crystal & symmetry & functional & result \\
\hline
(1 0 2)-oriented AlSb$_{2}$Te surface & P4/mmm & r²SCAN+rVV10 & surface energy per unit area 0.46 J m⁻² \\
Cs$_{2}$Te$_{2}$ & Pbam & r2SCAN & formation energy per atom -1.08 eV/atom \\